Calculated properties

Si-N cleavage reaction in silicon nitride wet etching by aqueous OH⁻ (model cluster SiF3-NHSi(NH2)3), 3 additional explicit water molecules, 1 M etchant, associative mechanism
functional: ωB97M-V/SMD//B3LYP-D4
remark: this method missed its lab check; ωB97M-V's Si-N barriers are far below those from measured etch rates
contribution of the gas-phase electronic energy to Δ‡G at T = 25 °C: 84.8 kJ mol⁻¹
ΔΔG‡_solv (continuum model, 25 °C): -16.0 kJ mol⁻¹
ΔZPE term of the free-energy barrier ΔG‡ at 25 °C: -11.2 kJ mol⁻¹
thermal enthalpy term ΔH‡_therm of the Gibbs energy of activation at 25 °C: -3.2 kJ mol⁻¹
−TΔ‡S (25 °C): 9.3 kJ mol⁻¹